Computed values

wurtzite CdS (P6₃mc, hexagonal), Cu at an interstitial site, optimal growth conditions for doping, Cu at 0 eV on a chemical-potential scale where the pure element is 0; r2SCAN+rVV10 with HSE06 band edges + a hydrogenic model with r2SCAN's band mass (remark: a lower state may be missing; not checked against measurements); formation energy (charge 0, Fermi level at VBM): 1.74 eV
B-Ta₂O₅, Ru at an interstitial site, optimal growth conditions for doping, Ru at 0 eV on a chemical-potential scale where the pure element is 0; r2SCAN with HSE06 band edges (remark: not converged with the cell's size; a lower state may be missing; an unsure finite-size correction; not checked against measurements); formation energy (charge +6, Fermi level at VBM): -10.59 eV
YAG (Y₃Al₅O₁₂) (Ia-3d, cubic), Ru incorporated on the Y sublattice, atoms exchanged with reservoirs of the pure elements; hybrid DFT (HSE06) (remark: a hybrid suits this metal reservoir poorly; not checked against measurements); formation energy (charge -2, Fermi level at VBM): 18.09 eV; formation energy (charge -3, Fermi level at VBM): 24.18 eV
2H-WS₂ (P6₃/mmc, hexagonal), Na at an interstitial site, optimal growth conditions for doping, Na at -1.22 eV on a chemical-potential scale where the pure element is 0; r2SCAN+rVV10 with HSE06 band edges + a hydrogenic model with r2SCAN's band mass (remark: a lower state may be missing; not checked against measurements); formation energy (charge 0, Fermi level at VBM): 1.72 eV